Cs2Ca6Au2PbSb3 [P4mm, No. 99] | r2SCAN+rVV10 (remark: the magnetic order is undecided) | site magnetic moment (max.) 0.24 Bohr magnetons | J_s 0.02 T | absolute spin polarisation at the Fermi level 36 %
CuGeAsTe [C2/m, No. 12], (001) face | the study of adsorption in HSE06+D4 (starting from r2SCAN's structures) | ΔE_ads(COOH) at the HSE06-D4 level -0.97 eV | ΔE_ads(HCOO) at the HSE06-D4 level -0.88 eV | HSE06-D4 relative adsorption energy ΔΔE_ads(COOH − HCOO) -0.09 eV
CaY7Ag2GeSi6As3 [Cm, No. 8] | r²SCAN | mass density 5.01 g cm⁻³ | formation energy with respect to competing phases 53 meV per atom | E_coh 4.83 eV per atom | N(E_F) 0.29 per eV per atom
Sm2HfN3 [P21/m], (101) surface | r²SCAN (remark: on (101), N next to Sm, H to N) | r2SCAN dissociative adsorption energy of NH3 (adjacent fragments) -1.18 eV
cadmium sulfide [C2/m, No. 12] | HSE | calculated VBM–CBM gap 2.16 eV; vs measured: CdS (hexagonal, P63mc): band gap = 2.42 eV
AgCuReCl6 [R-3, No. 148] | HSE | calculated VBM–CBM gap 2.26 eV
K2Zn(N3)N [C2/m, No. 12] | r2SCAN+rVV10 | mean atomic volume 17.9 Å³/atom
NaMgAl3TiSi2O12 [C2, No. 5] | HSE | calculated smallest valence-to-conduction band separation at the same k-point 5.37 eV